[HSE06] Rb3TiCl6 (C2/c): max abs(m) in Ti atomic spheres = 0.83 μB
[r2SCAN+U] orthorhombic Ni₆OF₁₁ (Amm2): E_f = -2.15 eV/atom
[r2SCAN+rVV10] orthorhombic C₁₁H₆Li₂N₆O (Ima2): energy separation between the two highest valence bands = 0.00 eV
[r2SCAN+rVV10] tetragonal Sr₇Sb₃N₂ (I4/mmm): DOS at the Fermi level = 0.36 per eV per atom
[r2SCAN] orthorhombic LaCoZr₂N₄ (Cmcm): avg. Bader vol. (La) = 18.1 Å^3, avg. Bader vol. (Co) = 9.6 Å^3, avg. Bader vol. (Zr) = 11.1 Å^3, avg. Bader vol. (N) = 13.1 Å^3
[r2SCAN] monoclinic Ti₃Nb₂Mo (P2₁/m): CIELAB lightness L* = 78, color coordinate a* = 4, b* = 1, C* value in CIELAB color space = 4
[r2SCAN+rVV10] SrCaSe2 (P4/nmm): in-plane electron effective mass m*ab = 0.38 m_e, conduction-band effective mass along c = 0.44 m_e
[r2SCAN shifted to the HSE06 gap + spin-orbit coupling] rhombohedral Rb₅InPb₈ (R3̄m): long-wavelength refractive index = 5.04, high-frequency dielectric constant = 25.4, refractive index at 589 nm = 2.95, birefringence in the long-wavelength limit = 1.121, birefringence at 589 nm = 1.505, photon energy at which the direct absorption coefficient reaches 1 μm⁻¹ = 0.47 eV
[r2SCAN+U] CeSmO2Cl2 (P4mm): mh (∥ ab) = 18 m_e
[r2SCAN] hexagonal Co₃InSn₅ (P6/mmm): C_abs/V of a small sphere in water (400–700 nm) = 11 μm²/μm³, C_abs/V of a small sphere in water (700–1350 nm) = 3.5 μm²/μm³
[r2SCAN] tetragonal WMo₆Cr (P4/mmm): C_abs/V of a small sphere in water (400–700 nm) = 9.2 μm²/μm³, C_abs/V of a small sphere in water (700–1350 nm) = 3.8 μm²/μm³
[r2SCAN] tetragonal Ca₂Pd₄AgGa₃ (P4̄m2): bandwidth of hyperbolic dispersion = 0.00 eV, average interband dielectric loss factor ε″ over the 800–2500 nm band = 44